Simulation summary

## BaSnO3 (space group Cmmm), neutral O vacancy (site 1 of 2), under -1.2% of biaxial strain in the (110) plane, 30-atom cell
PBEsol results
calculated HOMO-LUMO energy gap ΔEHL: 0.204 eV

## InGa2Al3As6 (space group P1), germanium atom occupying a gallium lattice site (GeGa) (site 1 of 2), site fraction 1/4
PBEsol+D3(BJ) results
calculated HOMO-LUMO energy gap ΔEHL: 0.000 eV

## NbVO5 (space group Cc), chlorine atom occupying an oxygen lattice site (Cl_O) (site 5 of 5), site fraction 1/20
HSE06+D3(BJ) results
calculated HOMO-LUMO energy gap ΔEHL: 2.196 eV
total spin magnetic moment of the cell: 1 μ_B
highest spin moment of any atom: 0.657 μ_B

## 3R graphite (carbon)
HSE06@PBE results
remark: doubtful: the k-points may have missed a band edge, or a crossing of bands
calculated HOMO-LUMO energy gap ΔEHL: 0.101 eV

## InGaN2 (space group P3m1)
LDA results
calculated HOMO-LUMO energy gap ΔEHL: 0.271 eV

## zirconium silicon sulfide (space group Cmme), neutral silicon vacancy defect (VSi), +1.6% biaxial strain in the (110) plane, 24-atom supercell
PBEsol results
calculated HOMO-LUMO energy gap ΔEHL: 0.000 eV

## In2Ga2Se3Te (space group P3m1), arsenic atom occupying a selenium lattice site (AsSe) (site 3 of 3), site fraction 1/12
PBE+D3 results
calculated HOMO-LUMO energy gap ΔEHL: 0.000 eV

## MgHg4S5 (space group I-4m2), phosphorus atom occupying a sulfur lattice site (PS) (site 2 of 3), with 20% phosphorus
PBEsol results
calculated HOMO-LUMO energy gap ΔEHL: 0.000 eV

## WMoSSe3 (space group P3m1), vanadium atom occupying a molybdenum lattice site, site fraction 1/4
PBE results
calculated HOMO-LUMO energy gap ΔEHL: 0.000 eV

## SiGe (space group P6_3mc), aluminum atom occupying a silicon lattice site (AlSi) (site 2 of 2), site fraction 1/16
GFN1-xTB (tight binding) results
calculated HOMO-LUMO energy gap ΔEHL: 0.000 eV

## Cu2O (space group Pn-3m), neutral Cu vacancy, 24-atom cell
PBEsol results
calculated HOMO-LUMO energy gap ΔEHL: 0.000 eV

## 2H-molybdenum diselenide, neutral molybdenum self-interstitial (Mo_i), 24-site supercell
HSE06 results
remark: doubtful: the moment doesn't fit the electron count, so bands are partly filled on this k-mesh
calculated HOMO-LUMO energy gap ΔEHL: 0.000 eV
total spin magnetic moment of the cell: 4.5 μ_B
highest spin moment of any atom: 2.859 μ_B

## GaB5As6 (space group Pmm2), Pb substituting for B (site 3 of 3), 1 in 10
r2SCAN results
calculated HOMO-LUMO energy gap ΔEHL: 0.000 eV

## In5GaN6 (space group P3m1)
PBEsol results
calculated HOMO-LUMO energy gap ΔEHL: 0.000 eV

## HfZr3Si4S4 (space group I4mm), neutral zirconium vacancy defect (VZr) (site 2 of 2), 24-site supercell
r2SCAN results
calculated HOMO-LUMO energy gap ΔEHL: 0.000 eV

## YScIn2N4 (space group Pmmm)
RPBE results
calculated HOMO-LUMO energy gap ΔEHL: 0.173 eV

## Na14Mn2O9 (space group P-3), arsenic atom occupying an oxygen lattice site (AsO) (site 3 of 3), site fraction 1/9
PBEsol results
calculated HOMO-LUMO energy gap ΔEHL: 0.000 eV

## GeSi3O8 (space group P-4), nitrogen atom occupying an oxygen lattice site (NO) (next to 2 Si), site fraction 1/16
HSE06@PBE results
calculated HOMO-LUMO energy gap ΔEHL: 2.906 eV
total spin magnetic moment of the cell: 1 μ_B
highest spin moment of any atom: 0.287 μ_B

## W2MoS6, bismuth atom occupying a tungsten lattice site (BiW) (site 1 of 2) in a sheet, with 16.7% bismuth
r2SCAN results
remark: doubtful: the moment doesn't fit the electron count, so bands are partly filled on this k-mesh
calculated HOMO-LUMO energy gap ΔEHL: 0.000 eV

## Ba2ZnGe2O7 (space group P-421m), Sb substituting for Ge, 1 in 4
mBJ results
calculated HOMO-LUMO energy gap ΔEHL: 2.047 eV

## GaInAsSb (space group Pmm2)
LDA (VWN) results
calculated HOMO-LUMO energy gap ΔEHL: 0.000 eV

## SnGe3Te4 (space group Cm), neutral germanium self-interstitial (Ge_i), 24-site supercell
BLYP results
calculated HOMO-LUMO energy gap ΔEHL: 0.000 eV

## Ga2AsSb (space group P3m1), Cd substituting for Ga (next to 3 As and 1 Sb), 1 in 18
PBE results
calculated HOMO-LUMO energy gap ΔEHL: 0.000 eV

## CdHgSeTe (space group R3m), gallium atom occupying a mercury lattice site (GaHg), site fraction 1/7
PBE results
calculated HOMO-LUMO energy gap ΔEHL: 0.000 eV